Calculated properties

At the PBE+D3(BJ) level, rhombohedral In2GaAl2N5 in #160 shows an effective mass of electrons of 0.14 m_e.
At the PBE level, tetragonal Zr8CoPd2Cd in #123 shows a largest local magnetic moment (spin contribution) of 0.850 Bohr magnetons.
According to WC, tetragonal ordered ZnS0.5Se0.5 in #115 has a direction-averaged hole mass m_h (harmonic mean) of 0.274 m_e.
At the mBJ level, trigonal GaAlBN3 in #156 shows a direction-averaged hole mass m_h (harmonic mean) of 0.658 m_e.
According to PBE, fluorite TiO2 in Fm-3m (remark: without LO-TO splitting) has a highest phonon wavenumber at q = 0 (without LO–TO splitting) of 562 cm-1. In experiments on TiO2 (rutile, P42/mnm), the highest zone-centre phonon is 826 cm⁻¹ (Raman-active B2g mode).
According to rev-vdW-DF2, hexagonal WReTe4 in #187 has a mean density of states in a window of roughly ±0.2 eV centred on E_F of 0.577 states/eV per atom, a spin polarization ratio near the Fermi energy of 16.66 % and a largest local magnetic moment (spin contribution) of 0.384 Bohr magnetons.
According to PBE, rhombohedral ordered Mg0.4Zn0.6O in #166 (-1% uniaxial strain along [11-20]) has an effective mass of electrons of 0.25 m_e.
At the PBE level, orthorhombic HfTiN in #65 (+3.6% uniaxial strain along [001]) shows a mean density of states in a window of roughly ±0.2 eV centred on E_F of 0.499 states/eV per atom, a ΔE vs. the undeformed cell of 19.07 meV per atom and a uniaxial stress (+ tensile, − compressive) of 11.40 GPa.
At the LDA level, AlN (aluminum nitride) (+1.5% biaxial strain in the (0001) plane, other dimensions held) shows a ΔE vs. the undeformed cell of 7.266 meV per atom and a mean in-plane stress (negative in compression) of 7.412 GPa.
According to r2SCAN, hexagonal SiO2 (silica) in #180 (+0.5% uniaxial strain along [1-100]) (remark: doubtful) has a direction-averaged hole mass m_h (harmonic mean) of 2.416 m_e.
At the PBEsol level, CsCl-type SiRu in #221 shows a mean density of states in a window of roughly ±0.2 eV centred on E_F of 0.113 states/eV per atom, an arithmetic mean of the Voigt and Reuss shear moduli of 121.0 GPa, a Young's modulus (Voigt–Reuss–Hill average) of 316.9 GPa, a c11 of 536.3 GPa, a c12 of 147.5 GPa and a c44 of 87.24 GPa.
At the PBEsol level, cubic MoCoSi in #216 shows a bulk modulus B_0 of 223 GPa.
According to PBEsol, tetragonal Zr2GeSiO8 in #82 (remark: doubtful) has a direction-averaged hole mass m_h (harmonic mean) of 1.489 m_e.
According to HSE06@PBE, a sheet of HfSSe has a calculated energy band gap of 1.53 eV.
At the PBE level, monoclinic SnGeSiN4 in #6 (remark: doubtful) shows a direction-averaged hole mass m_h (harmonic mean) of 1.849 m_e.
According to PET-OMat-S (machine-learned potential), ScMgBiSb in P4/nmm has an E_form of -0.38 eV/atom.
At the PBEsol level, orthorhombic CoCu3 in #67 shows a magnetization M of 0.42 Bohr magnetons per atom.
At the PET-OMat-S (machine-learned potential) level, orthorhombic Pb2HgSe3 in #71 shows an E_form of -0.37 eV/atom.
At the PET-OMat-S (machine-learned potential) level, monoclinic Fe3CoS2Se2 in #6 (-2% uniaxial strain along [100]) shows a V/N of 13.4 Å3/atom.
According to MACE-MPA-0 (machine-learned potential), rhombohedral Fe3PtNi4 in #166 (+2.25% biaxial strain in the (0001) plane) has a V/N of 12.4 Å3/atom.
At the PET-OMAD-S (machine-learned potential) level, tetragonal ordered Hf0.25Ti0.75 in #123 (+4.5% shear strain between [110] and [001]) shows a wavenumber of the lowest-lying optical phonon at the Brillouin zone centre (negative if imaginary) of 95.83 cm-1.
At the PET-OMAD-S+D3(BJ) (machine-learned potential) level, trigonal SnZrS4 in #164 shows a V/N of 20.8 Å3/atom.
At the LDA level, tetragonal GeSi11 in #115 (+3.6% biaxial strain in the (001) plane) shows a V/N of 20.6 Å3/atom.
At the PW91 level, Al7P3Sb4 in R3m shows a direction-averaged hole mass m_h (harmonic mean) of 0.258 m_e.